First-principles data

rhombohedral Na<sub>4</sub>KI<sub>5</sub> (No. 166); HSE06; volume: 36.2 Å³/atom
tetragonal FePt<sub>2</sub>Ni (No. 139); PET-OMat-S (machine-learned potential) (remark: without LO-TO splitting); highest zone-center phonon frequency: 246 cm-1
tetragonal MgZn<sub>2</sub>HgTe<sub>4</sub> (No. 82); PET-MAD-S 1.6+D3(BJ) (machine-learned potential); formation energy: -0.59 eV/atom
cubic MgZrIrIn (No. 216); PBEsol; lowest optical phonon at the zone centre (negative if imaginary): 129.8 cm⁻¹
hexagonal CoPd<sub>5</sub> (No. 187), under biaxial strain of +1.6% in the (0001) plane, other dimensions fixed; EAM (force field); energy relative to the unstrained cell: 9.938 meV/atom; mean in-plane stress, positive in tension: 6.619 GPa
Y3IrZn2 (P4/mmm); MS-B86bl; volume: 21.9 Å³/atom
cubic CeNi<sub>2</sub>In (No. 225); SevenNet-0 (machine-learned potential); volume: 17.8 Å³/atom
Ge3Si4C3 (R3m), at 4.5 GPa; TM; density of states within about 0.2 eV of the Fermi level: 0.159 states/eV per atom